Simulation summary

LAK ΔSCF on r2SCAN geometries predicts that the O atom (of those within 4 Å) whose 1s level changes most at an O vacancy (charge 0) in amorphous indium gallium zinc oxide with an atomic ratio of In:Ga:Zn = 1:2:1 (remark: not checked against measurements; a learned potential made the glass; some sites include a lasting rearrangement of the glass) has an average O 1s binding energy shift of 16 sites with respect to the O average in the defect-free film of -0.23 eV, a ΔBE(O 1s) relative to the O mean in the defect-free film (min of 16 sites) of -1.15 eV, a shift in O 1s core-electron binding energy (ΔCEBE) from the O average of the film without defects, maximum of 16 sites of 0.66 eV, a 1-sigma scatter of the oxygen 1s core-electron binding energy shift (ΔCEBE) across 16 sites of 0.61 eV, a mean O 1s binding-energy shift of the 4 sites coordinated by 2 Ga and 1 Zn, referenced to the mean for O in the defect-free film of 0.10 eV and an avg. ΔBE(O 1s) (4 sites bonded to 1 In + 1 Ga + 1 Zn, vs. mean O BE of the defect-free film) of -0.80 eV.

r2SCAN+rVV10 predicts that the reaction O-[C8H11O2Si]* + MoCl5 → O-MoCl4* + [C8H11O2Si]Cl at a full inhibitor layer of trimethoxy(phenyl)silane (bound by SiPh(OMe)3 + H* → SiC8H11O2* + CH4O; 2.1 per nm²), less one molecule per cell, on amorphous SiO2 with 4.1 OH per nm² (1.45 nm² cell) (remark: not checked against measurements; one patch of a glass that a learned potential made; the reference layer relaxed to a lower form; the slab has a lower form) has a transition-state energy relative to the separated reactants of 1.31 eV, an E_TS − E_IS, with the adsorbed state as initial state (IS) of 2.49 eV, a final-state energy with products adsorbed, relative to reactants at infinite separation of 0.04 eV and an overall reaction energy, separated reactants to separated products of 0.44 eV.

r2SCAN+rVV10 gives an unsupported 5-cation-layer (111) slab cleaved from ferroelectric o-HfO2 (Pca21) (polar axis ∥ c, 1×2 cell (90 Å²), OH⁻ adsorption on the (+) face and H⁺ adsorption on the (−) face, 1 each per cell) (remark: not checked against measurements) an average bond length d_avg of O coordinated to 2 metal atoms at the surface with negative polarization charge of 1.99 Å, an average net Bader charge of O with 2 cation neighbors at the P− surface of -1.26 e, an average bond length d_avg of O coordinated to 3 metal atoms at the surface with negative polarization charge of 2.13 Å, an average net Bader charge of O with 3 cation neighbors at the P− surface of -1.33 e, an average bond length d_avg of O coordinated to 4 metal atoms at the surface with negative polarization charge of 2.18 Å and an average net Bader charge of O with 4 cation neighbors at the P− surface of -1.33 e.

r2SCAN+rVV10//rev-vdW-DF2 predicts that the conversion of adsorbed CCHCH2CCCH2CH2CO and adsorbed oxygen into adsorbed CCHCHCCCH2CH2CO and adsorbed OH on Ru(0001) (remark: the same calculation in rev-vdW-DF2 missed its lab check) has a ΔE‡ from the separately adsorbed reactants of 1.60 eV.

DFT-r2SCAN gives a Zn atom (with a share of the trapped electrons; neighbours O at 1.89 and 2.01 Å; nearest metal Ga at 2.48 Å; 1.63 Å from the defect) at an O vacancy (charge 0; the missing O was bonded to 1 Ga and 2 Zn; nearest metals Zn at 1.6 Å, Ga at 1.7 Å, Zn at 1.8 Å, Zn at 2.7 Å and Zn at 3.3 Å) in amorphous InGaZnO4 (remark: such values missed their lab check; a learned potential made the glass) a ⁶⁷Zn quadrupolar coupling constant C_Q of 40.7 MHz and an electric field gradient asymmetry parameter of 0.31.

DFT-HSE06 predicts that substitutional Hf on the Li site in ferroelectric LN [R3c] has a luminescence band width at 300 K for capture of a hole by the defect with charge +2 of 0.55 eV.

DFT (LDA) gives perovskite-type CaTiO3 ((111) layer biaxially strained by -2%, P21/c space group) (remark: not checked against measurements) a strain energy referenced to the fully relaxed, stress-free cell of 40.4 meV per formula unit and a mean biaxial stress (negative if compressive) of -7.0 GPa.

r2SCAN+rVV10 gives the etch step (*Si)2(*SiH)SiF + HF(g) → (*Si)(*SiH)SiF2 + *SiH (HF breaking the Si-Si back bond; biaxially strained by -2%) on Si(100)-2×1 with the dangling bond of every dimer atom saturated by one H (1.14 nm² supercell) a zero-point energy correction to the barrier relative to the adsorbed reactant of -0.15 eV, a ΔZPE (separated reactants → TS) of -0.08 eV, a change in zero-point energy upon adsorption, before reaction of 0.07 eV and a ΔZPE of reaction, from isolated reactants to product of 0.02 eV.

ωB97M(2) with measured sublimation enthalpies predicts that the reaction RhCl(PF3)2(g) + 1/4 CH3OH(g) + 1/8 O2(g) → Rh(s) + 2 PF3(g) + 1/4 CO2(g) + HCl(g) (remark: the same calculation in ωB97M-V missed its lab check) has a reaction enthalpy ΔH at T = 298 K of -0.70 eV.

PBEsol ΔSCF on r2SCAN geometries predicts that P on Si's site next to P on Si's site in β-Si3N4 [P63/m] (charge 0, atom: P with 4 N at 1.54 to 1.70 Å, part of the defect) (remark: such values missed their lab check, which had only other elements) has a P 2p XPS chemical shift vs. P on the Si site (q = +1) of -1.42 eV.

RPBE//rev-vdW-DF2 predicts that the elementary step *CH3CH2OH + *N(CH3)2 → *HN(CH3)2 + *CH3CH2O on the Mo(110) surface (remark: not checked against measurements) has a reaction energy with each species adsorbed separately of -0.93 eV.